copper (111) (clean starting surface, added oxygen coverage 18.2 nm⁻²), recoil ejection of O from the surface, primary knock-on atom O in the topmost position, 3 O–Cu bonds to the slab, directed along the normal toward vacuum, 0.66 nm² cell, 0 K / DFT-r2SCAN / pre-kick mean O-Cu bond length to the surface 1.82 angstrom / QTAIM charge of the kicked O atom prior to the kick -1.06 e / average Bader charge on the bonded Cu neighbours prior to recoil 0.69 e